Simulation summary

MnIr₃PtGa₃(112) surface (#141)
functional: DFT (r2SCAN)
surface energy: 1.48 J/m2

NbO(AsO₄) (#85)
functional: DFT (r2SCAN)
electronic permittivity by r2SCAN: 4.16

Ba₆Ti₃Te₂O₁₈ (#71)
functional: DFT (r2SCAN)
shear modulus: 68 GPa
Young's modulus: 171 GPa

ordered Sn₀.₅Si₀.₅Se₂(100) surface (#82)
functional: r²SCAN+rVV10
surface energy: 0.51 J/m2

K₃GdI₆ (#5)
functional: PBEsol, at the ground state's structure
estimated depth of Ce³⁺'s 5d level below the conduction band: 1.09 eV

SnGeSiO₆ (#102)
functional: hybrid DFT (HSE06)
volume: 9.6 Å³/atom

NaY2S3 (P-3m1)
functional: DFT (r2SCAN)
volume: 22.0 Å³/atom

InGa3Sb4 (P-43m)
functional: r²SCAN+rVV10
volume: 29.9 Å³/atom

Na₂WO₄ (sodium tungstate) (#227)
functional: hybrid DFT (HSE06)
theoretical band gap: 6.76 eV

BiAlSnO₆(110) surface (#102)
functional: r²SCAN+rVV10
semilocal ionisation energy: 7.95 eV
semilocal electron affinity: 7.00 eV

Y2PdN (Cmcm), (130) surface
functional: DFT-LDA
work function: 3.36 eV

Y₂ThGeON₄ (#140)
functional: DFT (r2SCAN)
volume: 12.8 Å³/atom